Calculated properties

Formula & Case & Functional & Remark & Result \\
\hline
amorphous SiO$_{2}$ with 4.1 OH groups/nm² & C atom (in a molecule with no bond to the surface; bonded to 2 F and C; one of 2 alike) of intact adsorbed hexafluorobutadiene, coverage 0.69 per nm² & HSE06 ΔSCF on r2SCAN+rVV10 geometries & its lab check passed, but had no case like this; one small patch, and a learned potential made the glass; the surface is metastable, as it has a lower form & C 1s core ionization energy (relative to the vacuum level of the surface with no adsorbate, calibrated using one experimental peak) 295.64 eV \\
Si(100)-(2×1):Cl with Cl–Si–Si–Cl dimers & C atom (in C2H6Al; bonded to 3 H and Al; one of 2 alike) of reacted AlMe3 (split into C2H6AlCl (with Cl from the slab, with no bond to the surface) and CH3 (on Si)), coverage 0.85 per nm² & HSE06 ΔSCF on r2SCAN+rVV10 geometries & its lab check passed, but had no case like this; other products may be lower & C 1s core ionization energy (relative to the vacuum level of the surface with no adsorbate, calibrated using one experimental peak) 288.90 eV \\
clean Ru(0001) & C atom (bonded to 3 H and N; one of 4 alike) of intact adsorbed Hf(NEtMe)4, coverage 0.63 per nm² & PBEsol ΔSCF on r2SCAN+rVV10 geometries & its lab check passed, but had no case like this & BE(C 1s) relative to the Fermi edge with single-line experimental calibration 285.27 eV \\
amorphous HfO$_{2}$ with 6.7 OH groups/nm² & C atom (bonded to H and 2 C) of intact adsorbed acetylacetone (enol), coverage 0.84 per nm² & HSE06 ΔSCF on r2SCAN+rVV10 geometries & its lab check passed, but had no case like this; one small patch, and a learned potential made the glass & C 1s core ionization energy (relative to the vacuum level of the surface with no adsorbate, calibrated using one experimental peak) 289.72 eV \\
clean Mo(110) & C atom (in C11H13Hf; bonded to 3 H and Hf, and to Mo of the surface) of reacted HfCp2Me2 (split into C11H13Hf (on Mo) and CH3 (on Mo)), coverage 0.89 per nm² & r2SCAN ΔSCF on r2SCAN+rVV10 geometries & its lab check passed, but had no case like this; other products may be lower & BE(C 1s) relative to the Fermi edge with single-line experimental calibration 283.45 eV \\